DFT results

I41/amd TiO2 (anatase) as a freestanding (101) slab 6 cation layers thick, 2×1, no adsorbates, 1 Mg_Ti + 1 V_O / 39 Å², dopants in the outermost cation layer; r2SCAN on r2SCAN+rVV10 geometries (remark: the same calculation in r2SCAN+rVV10 missed its lab check); E_seg (vs. film center, < 0 favorable) -0.728 eV per Mg